## Mo2N3 (Cm, No. 8), (010) facet, thickness t = 8.5 Å
GGA-PBEsol results
electron work function: 4.23 eV

## Cd2ZnSeTe2 (Cm), (010) surface, 8.8 Å film
GGA-PBEsol results
ionization potential (IP): 5.41 eV

## Pd4Ni5 (I4/mmm)
PET-OMat-S (machine-learned potential) results
K0: 179 GPa

## BaIrP (Cmce, No. 64), (001) facet, thickness t = 15.4 Å
HSE results
electron work function: 3.93 eV

## MoNi2Cu (P4/mmm), (110) surface, 3.7 Å film
HSE results
density of states within about 0.2 eV of the Fermi energy: 0.649 states/eV per atom

## Cr2AlC (R-3m, No. 166), (11-20) facet, thickness t = 4.2 Å
HSE12s results
remark: doubtful: it includes the strain energy of another functional's geometry
γ_surf: 1.44 J m⁻²

## SrCuSi3 (I4mm), As substituting for Si (5-fold site), 1 in 27
r2SCAN+D3(BJ)-ATM results
density of states within about 0.4 eV of the Fermi energy: 0.214 states/eV per atom

## RhZn2Ga (P4/mmm, No. 123)
SG4 results
density of states within about 0.4 eV of the Fermi energy: 0.401 states/eV per atom

## Mg2HfO4 (C2/m, No. 12), (100) facet, thickness t = 15.8 Å
GGA-PBEsol results
γ_surf: 0.76 J m⁻²

## Tl2SnFCl5 (I4mm, No. 107)
GGA-PBEsol results
unit-cell edge length a: 6.994 Å
cell length c: 9.465 Å
crystallographic density Dx: 5.192 g cm⁻³
average nearest-neighbor distance ⟨dNN⟩: 2.544 Å
average distance from Tl to its 12 nearest neighbors: 3.450 Å

## MoMn2Al (Fm-3m, No. 225), (110) facet, thickness t = 8.2 Å
r²SCAN results
remark: doubtful
γ_surf: 1.95 J m⁻²

## Bi2S3 (R-3c, No. 167), (0001) facet, thickness t = 12.4 Å
GGA-PBEsol results
calculated lowest direct bandgap: 1.337 eV
measured: Bi2S3 (Pnma): smallest direct gap 1.7 eV (electrodeposited film)

## CuIn2AsTe2 (I-4m2), neutral Te-on-As antisite, 30-atom cell
HSE results
calculated maximum bandgap in the neighbourhood of the Fermi energy: 0.563 eV
calculated E_LUMO − E_HOMO: 0.000 eV

## Nb2V3Al (P6_3/mmc, No. 194), (10-10) facet, thickness t = 8.4 Å
r²SCAN results
electron work function: 3.97 eV

## ThRhSb (F-43m), (110) surface, 11.7 Å film
GGA-PBEsol results
electron affinity (EA): 3.48 eV

## Co5Ga6 (Immm, No. 71), (001) facet, thickness t = 12.0 Å
r²SCAN results
density of states within about 0.2 eV of the Fermi energy: 0.475 states/eV per atom

## In2BiSbO4 (P2/m, No. 10)
GGA-PBEsol results
remark: doubtful
density of states within about 0.4 eV of the Fermi energy: 0.181 states/eV per atom

## BiSbTe2Se, neutral tellurium-on-selenium antisite (next to 3 Sb) in a sheet, 20-atom supercell
r²SCAN results
remark: doubtful
ionization potential (IP): 5.32 eV

## In3Au3PdSn2 (P3m1, No. 156), neutral indium-site vacancy (4-fold site), 36-atom supercell
r²SCAN results
density of states within about 0.4 eV of the Fermi energy: 0.358 states/eV per atom

## Fr2TlAlF6 (Fm-3m, No. 225)
r²SCAN results
E_f: -3.18 eV per atom

## ZrTi3Pd4In2Sb2 (C2, No. 5)
HSE12 results
remark: doubtful
CBM effective mass: 0.82 m_e

## PtNi2CuAl2 (P4mm, No. 99)
r2SCAN-L results
density of states within about 0.2 eV of the Fermi energy: 0.477 states/eV per atom

## Ga6Te4SeS (Cm, No. 8)
MACE-MPA-0+D3(BJ) (machine-learned potential) results
atomic volume: 27.3 Å3/atom

## Cs2KIrH6 (Fm-3m, No. 225), (110) facet, thickness t = 12.4 Å
GGA-PBEsol results
γ_surf: 0.32 J m⁻²